crystal & space group & case & functional & result \\
\hline
wurtzite AlN & P63mc & Ca on Al's site next to a vacancy of N, charge +1, spin 1/2, about Cs symmetry & PBEsol on HSE06 geometries & total aluminum spin population 0.57 electrons; total calcium spin population 0.16 electrons; total nitrogen spin population 0.27 electrons \\
theta-Al$_2$O$_3$ & - & N–vacancy defect pair (N$_{\mathrm{O}}$–V$_{\mathrm{Al}}$), charge 0, spin 1, on the Al site with 4 O at a mean 1.77 Å and the O site with 3 Al at a mean 1.83 Å, about Cs symmetry & PBEsol on HSE06 geometries & total aluminum spin population 0.08 electrons; total nitrogen spin population 1.30 electrons; total oxygen spin population 0.62 electrons \\